Crystal & Symmetry & Theory & Remark & Result & measured \\
\hline
chalcopyrite ZnSiAs2 & I-42d & HSE06 & - & calculated band gap 1.8 eV & band gap 1.75 eV \\
VOSe & C2/m, no. 12 & r2SCAN+rVV10 & - & formation energy -1.7 eV atom⁻¹ & - \\
SrTi2H6 & P-1 & r2SCAN & the magnetic order is undecided & maximum on-site magnetic moment 0.10 Bohr magnetons; magnetic polarization J 0.01 T; magnitude of the spin polarization at the Fermi level 9 %; energy advantage of parallel spin alignment over the best alternative arrangement 2 meV per magnetic atom & - \\
NiFeTi2 & Fm-3m, no. 225 & r2SCAN & - & V/N 13 A^3/atom & - \\
HfAu2O5 & Fdd2, no. 43 & r2SCAN & - & ρ 10.09 g/cm^3; formation energy ΔE_cp relative to the most competing phases 72 meV/atom; atomization energy per atom 4.87 eV atom⁻¹ & - \\
Al3BiTe6 & C2, no. 5 & r2SCAN+rVV10 & - & maximum on-site magnetic moment 0.20 Bohr magnetons; magnetic polarization J 0.00 T & - \\
FeS & P-62m, no. 189 & r2SCAN+rVV10 & - & formation energy -0.5 eV atom⁻¹ & FeS (α, P-62c): formation enthalpy -100.4 kJ/mol, or -0.5203 eV/atom (298 K) \\
LiAt & P63mc, no. 186 & r2SCAN+rVV10 & - & V/N 35 A^3/atom & - \\